Calculated properties

| crystal | space group | system | theory | lowest optical phonon at the zone centre (negative if imaginary) [cm⁻¹] |
|---|---|---|---|---|
| NaCaIn3P4 | P-43m | on the lattice of NaSrIn3P4 | MACE-MPA-0+D3(BJ) (machine-learned potential) | 53.09 |